Simulation summary

copper titanium telluride Cu4TiTe4 (I-42m)
functional: DFT-r2SCAN
Fröhlich coupling constant α for electrons: 0.125
Eb (electron polaron): 2.8 meV
polaron-renormalized electron effective mass: 0.85 m_0
effective LO phonon energy ħω_LO: 22 meV

Ba(OH)Br·2H2O (P4/nmm)
functional: r2SCAN+rVV10 and r2SCAN
Fröhlich coupling constant α for electrons: 3.33
Eb (electron polaron): 151 meV
polaron-renormalized electron effective mass: 1.5 m_0
effective LO phonon energy ħω_LO: 44 meV